{"formula": "CaFeInO4", "sg": "Cmcm", "xc": "r2SCAN+U", "shear modulus of elasticity [GPa]": 30.3, "modulus of elasticity in tension [GPa]": 83.1, "Poisson's coefficient ν": 0.37, "calculated density [g/cm^3]": 4.65, "inverse volume compressibility [GPa]": 102, "universal elastic anisotropy index": 3.1}